Calculated properties

formula  method  remark  thermopower at 300 K [μV/K]
amorphous Ti60Ta20Zr20  r2SCAN  a learned potential made the glass; some cells are partly ordered; not converged  3.1
amorphous tantalum-silicon-nitrogen (60 at.% Ta, 20 at.% Si and 20 at.% N)  r2SCAN  a learned potential made the glass; some cells are partly ordered; not converged  -0.3
amorphous Ti₀.₄Al₀.₃₅C₀.₂₅  r2SCAN  a learned potential made the glass; not converged  2.2
amorphous W35Ni25P25B15  r2SCAN  a learned potential made the glass; not converged  0.2
amorphous Zr66Pd21N13  r2SCAN  a learned potential made the glass; not converged  2.6
amorphous Zr₀.₂₉Y₀.₂₇Cu₀.₂₂Ti₀.₂₂  r2SCAN  a learned potential made the glass; not converged  2.5
amorphous Ni50W28B22  r2SCAN  a learned potential made the glass; not converged  0.7
amorphous Zr₀.₇₉B₀.₁₃Si₀.₀₈  r2SCAN  a learned potential made the glass; not converged  1.3